Simulation summary

1. RbPaS$_{3}$ in C2/m, no. 12: r²SCAN ΔH$_{f}$ -1.8 eV atom⁻¹
2. Rb$_{3}$YH$_{6}$ in P2$_{1}$/c, no. 14: GGA-PBE ΔH$_{f}$ -0.3 eV atom⁻¹
3. NbV$_{2}$O$_{6}$ in C2/m, no. 12: r²SCAN largest atomic magnetic moment 1.19 Bohr magnetons, magnetization 0.37 T, abs(P(E$_{F}$)) 100 %, energy of the lowest non-ferromagnetic order relative to the ferromagnetic state 21 meV per magnetic atom
4. Th(SO$_{4}$)F$_{2}$ in C2/c, no. 15: r²SCAN ρ 4.56 g/cc, energy relative to competing phases 7 meV atom⁻¹, cohesive energy (E$_{coh}$) 5.65 eV atom⁻¹
5. KCd$_{4}$Bi$_{3}$ in R-3m, no. 166: r²SCAN cell volume per atom 33 Å^3/atom
6. La$_{2}$Mn$_{2}$O$_{5}$ in Ima2, no. 46: r2SCAN+U total magnetic moment per atom 0.0 μB per atom
7. K$_{2}$Ca$_{3}$Ge$_{8}$ in R-3m, no. 166: r²SCAN ΔH$_{f}$ -0.4 eV atom⁻¹
8. IrTeBr in Pmmn, no. 59: r2SCAN+D4 ρ 8.63 g/cc, energy relative to competing phases 31 meV atom⁻¹
9. LiMnN in P2$_{1}$/c, no. 14: r²SCAN cell volume per atom 10 Å^3/atom
10. KCO$_{2}$F in Cm, no. 8: HSE06 cell volume per atom 16 Å^3/atom
11. CeU$_{4}$N$_{5}$ in R-3m, no. 166: r²SCAN ρ 12.87 g/cc, energy relative to competing phases 4 meV atom⁻¹, cohesive energy (E$_{coh}$) 6.53 eV atom⁻¹, density of states at the Fermi level 0.70 per eV per atom
12. BaGa$_{2}$Se$_{4}$ in I422, no. 97: r2SCAN+rVV10 ΔH$_{f}$ -1.3 eV atom⁻¹